S-doped NiGe(212)/Ge(001) interface (S on Ge site), 1.55 x 10^14 cm^-2
functional: HSE06 hybrid DFT
remark: a nearly equal site gives another shift; the contact is strongly strained; the reference site may not be converged; an idealized interface; the same calculation in r2SCAN failed its lab check
segregation energy (from the interior of Ge): -1.78 eV
segregation energy (from the interior of NiGe): -0.60 eV
partition energy (inside NiGe less inside Ge): -1.18 eV